First-principles data

reaction 3/2 [RhCl(CO)2]2(g) + 11/4 Si2H6(g) → Rh3Si4(s) + 3/2 SiCl2(g) + 6 CO(g) + 33/4 H2(g)
functional: optB88-vdW//rev-vdW-DF2
remark: this method missed its lab check, putting depositions too far uphill
electronic reaction energy: -0.70 eV